First-principles data

## Tl2SeI4(101) surface in I4/mmm, thickness t = 5.9 Å
LDA results
remark: doubtful: it includes the strain energy of another functional's geometry
surface energy per unit area: 0.1 J/m^2

## BaIrGa2(10-10) surface in P6_3/mmc, thickness t = 3.7 Å
SG4 results
remark: doubtful: it includes the strain energy of another functional's geometry
surface energy per unit area: 1.1 J/m^2

## Sr2Ga2Al in C2/m, (010) surface, 9.2 Å film
r²SCAN results
surface energy per unit area: 0.8 J/m^2

## CoAl5(10-10) surface in P-3m1, thickness t = 4.9 Å
r²SCAN results
surface energy per unit area: 1.2 J/m^2

## SrLaAgSTe2(010) surface in Cmcm, thickness t = 7.2 Å
BEEF-vdW results
remark: doubtful: it includes the strain energy of another functional's geometry
surface energy per unit area: 0.5 J/m^2

## hafnium indium carbide (Hf2InC) in R3m, (11-20) facet, thickness t = 8.2 Å
SevenNet-0 (machine-learned potential) results
surface energy per unit area: 1.8 J/m^2

## Ta2Co3Cu3 in Cm, (010) surface, 3.6 Å film
PBEsol results
surface energy per unit area: 2.5 J/m^2

## C40 tantalum digermanide(0001) surface in P6_422, thickness t = 4.5 Å
PBEsol results
surface energy per unit area: 1.8 J/m^2

## LaCuO3 in Ama2, (010) surface, 6.3 Å film
r²SCAN results
surface energy per unit area: 1.0 J/m^2

## Hf6Zn7 in R-3m, (10-11) surface, 4.4 Å film
SevenNet-0 (machine-learned potential) results
surface energy per unit area: 1.5 J/m^2

## MoNiSi(100) surface in Pnma, thickness t = 6.0 Å
r2SCAN+rVV10 results
remark: doubtful: it includes the strain energy of another functional's geometry
surface energy per unit area: 3.3 J/m^2

## Ba3Mg2(110) surface in P4/mmm, thickness t = 12.1 Å
HSE06 results
remark: doubtful: it includes the strain energy of another functional's geometry
surface energy per unit area: 0.4 J/m^2

## TaNbCrRu(110) surface in P4mm, thickness t = 4.4 Å
r²SCAN results
surface energy per unit area: 2.6 J/m^2

## La2ReO5 in I4/m, (100) surface, 8.9 Å film
CHGNet 0.3.0 (machine-learned potential) results
surface energy per unit area: 0.7 J/m^2

## Nb2Rh3Zn(110) surface in P4/mmm, thickness t = 4.1 Å
r²SCAN results
surface energy per unit area: 2.2 J/m^2

## Mg2InBi(100) surface in Pmmn, thickness t = 10.6 Å
rev-vdW-DF2 results
remark: doubtful: it includes the strain energy of another functional's geometry
surface energy per unit area: 0.4 J/m^2